Calculated properties

clean (-111) face of HfO2 in the monoclinic phase, surface Hf atom (bonded to 5 O, and to N of the adsorbate; 1.1 Å below the adsorbate-free surface's top heavy atom) beside the adsorbed product of the step Hf(NMe2)3* → Hf(NMe2)2* + NMe2* (earlier: Hf(NMe2)4 dissociates at its bond to NMe2), coverage 0.76 per nm² | r2SCAN+rVV10 (remark: the product may have lower forms) | shortest Hf–O bond length 2.03 Å | maximum bond distance r_max(Hf–O) 2.23 Å | hafnium–nitrogen bond distance to the adsorbate 2.14 Å